Simulation summary

* amorphous HfO₂ sandwiched between Ti₃AlC(001) electrodes, O atom (bonded to 4 Hf at 2.01 to 2.48 Å; 4.2 Å into the amorphous HfO2 from the electrode's outer plane) in a stack: r2SCAN ΔSCF (remark: atoms' shifts narrowly missed their lab check; one small model of the interface; the stack's own moments are left out; the shift's zero is unsure by a few tenths of an eV) core-level shift (CLS) of O 1s from its mean binding energy in amorphous HfO₂ between 3 and 5.5 Å from the metal 0.16 eV
* the reaction MoO(OH)Br2* → MoOBr2* + OH* on Si-terminated Mo3Si(110): harmonic transition-state theory on r2SCAN+rVV10//rev-vdW-DF2 (remark: the same calculation in rev-vdW-DF2 missed its lab check on barriers) decadic logarithm of the forward rate coefficient in s⁻¹ at 200 °C 9.1, decadic logarithm of the forward rate coefficient in s⁻¹ at 300 °C 9.8, decadic logarithm of the forward rate coefficient in s⁻¹ at 400 °C 10.4, log10 kb (s⁻¹ per site, unit coverages) at 300 °C 8.8